First-principles data

At the PBEsol+SOC level, Sm2O3 in P-3m1 shows a net moment of 1.98 μB/atom. According to hybrid DFT (HSE06), a (100)-oriented surface of PbSnS2 in Pmmn (4.1 Å film) has an electron affinity of 3.05 eV. At the hybrid DFT (HSE06) level, substitutional C on the P site (CP) (next to 4 Nb, 4 P and 1 Ta) in TaNbSi2P2 in P4mm (1 in 16) shows a substitution energy of 3.62 eV. According to hybrid DFT (HSE06), Ti3NbSi2 in Fmm2 (remark: doubtful: it includes the strain energy of another functional's geometry) has an energy of mixing from Ti2Si and Nb2Si in the I4/mcm structure of -23.02 meV/atom. According to hybrid DFT (HSE06), BaSrMgS2I2 in I4mm has a volume of 30.8 Å³/atom. At the MACE-MPA-0 (machine-learned potential) level, substitutional Au on the Co site (AuCo) in LaCoNi in P-6m2 (1 in 8) shows a substitution energy of -1.12 eV. At the DFT-PBEsol level, a (101)-oriented surface of Sc3Rh2Al in P4/mmm (12.3 Å film) (remark: doubtful) shows a density of states within about 0.2 eV of the Fermi level of 0.650 states/eV per atom. According to DFT-PBEsol, a (101)-oriented surface of LaCu2Zn4 in I4/mmm (4.0 Å film) has a surface energy of 1.40 J/m2. According to DFT-PBEsol, the (11-20) surface of Co3Pt2NiSi3 in P3m1 (7.6 Å film) has a net moment of 0.16 μB/atom. According to DFT (r2SCAN), a thin film exposing the (110) face of BaY2Ag3 (about 8 Å thick (on the ordered crystal's own axes), with Ca for the outermost Ba) has a density of states within about 0.2 eV of the Fermi level of 0.909 states/eV per atom. At the PBEsol+DMFT level, the (100) surface of ZrMnPt2 in I-4m2 (3.9 Å film) shows a largest lasting moment of a d shell in the paramagnet of 4.058 μB and a largest instantaneous moment of a d shell of 4.125 μB. According to DFT (LDA), a (101)-oriented surface of BaSr2Fe2O6 in I4/mmm (11.3 Å film) (remark: not the ground state) has a computed band gap of 0.00 eV. According to optPBE-vdW, BaSrAg8Zn2 in P-6m2 has an energy of formation of -0.21 eV/atom. According to DFT (LDA), TiNi3Zn2 in P-3m1 (remark: doubtful: it includes the strain energy of another functional's geometry) has an energy of formation of -0.37 eV/atom. At the WC level, Cu2SiSe4 in I-42m shows a density of states within about 0.2 eV of the Fermi level of 0.780 states/eV per atom. According to PET-OMAD-S (machine-learned potential), a (100)-oriented surface of KLiS in P4/nmm (17.1 Å film) has a surface energy of 0.47 J/m2. At the DFT (r2SCAN) level, Cu substituting for Co (site 2 of 2) in Co3Pd in I4/mmm (4.17% Cu) shows a lattice constant a of 3.663 Å, a lattice constant c of 7.177 Å, a mean distance from the doped site to its 12 nearest neighbours of 2.600 Å and a change in volume per atom of 0.132 %. At the DFT-PBEsol level, neutral antisite Fe on the Ni sublattice (FeNi) in Sr2FeNiO6 in Fm-3m (40-atom cell) (remark: doubtful) shows a density of states within about 0.4 eV of the Fermi level of 0.378 states/eV per atom, a spin polarisation near the Fermi level of -21.98 % and a net spin moment of the cell of 19.27 μB. At the DFT (r2SCAN) level, a (11-20)-oriented surface of Ag2Cu7 in R-3 (9.1 Å film) (remark: doubtful: the k-mesh, or the interpolation on it, may be too coarse) shows a work function of 4.47 eV. At the r²SCAN+D3(BJ) level, a two-dimensional (2D) nanosheet of N2S3Cl2 in P2_1 (2 layers) shows a cleavage energy of 0.28 J/m2. According to DFT (r2SCAN), a neutral Zn-site vacancy (VZn) (site 4 of 5) in Y2NiZn7 in P-4m2 (30-atom cell, from the pure elements) has a defect formation energy of 0.90 eV. According to SevenNet-l3i5 (machine-learned potential), neutral antisite Mo on the W sublattice (MoW) (8-fold site) in Ta2W3Mo2 in C2/m (28-atom cell, from the pure elements) has a defect formation energy of -0.12 eV. According to DFT (LDA), CuCoTiSe4 in Imma has a computed band gap of 0.00 eV. At the HISS level, the (010) surface of Cu2HfS3 in P21/m (7.3 Å film) shows an electron affinity of 3.58 eV. At the DFT-PBEsol level, substitutional Cu on the Co site (CuCo) in Ir4CoAl5 in P4/mmm (1 in 4) shows a substitution energy of 0.90 eV. At the r²SCAN+SOC level, substitutional Co on the Ag site (CoAg) in AgAlS2 in P3m1 (25% Co) shows a net spin moment of the cell of 1.998 μB, a largest spin moment on one atom of 1.888 μB and a largest orbital moment on one atom, in size of 0.088 μB. According to HSEsol, a (010)-oriented surface of Rb2AgTaS4 in Fddd (6.8 Å film) has an electron affinity of 2.09 eV. At the hybrid DFT (HSE06) level, BaCaAg2TeSF2 in Imm2 shows an energy of formation of -2.08 eV/atom. According to DFT (r2SCAN), a neutral Se-site vacancy (VSe) (site 1 of 2) in HfInSe2 in R3m (28-atom cell) has a density of states within about 0.4 eV of the Fermi level of 0.429 states/eV per atom. According to hybrid DFT (HSE06), substitutional Ge on the In site (GeIn) in Ca2Au3InAl4 in P-4m2 (1 in 4) has a density of states within about 0.4 eV of the Fermi level of 0.327 states/eV per atom. According to HISS, Na2YAgI6 in R3 has a computed widest gap near the Fermi level of 4.583 eV and a computed gap between filled and empty levels of 4.583 eV. At the optB86b-vdW level, Hf2InN in R-3m shows a density of states within about 0.4 eV of the Fermi level of 0.380 states/eV per atom.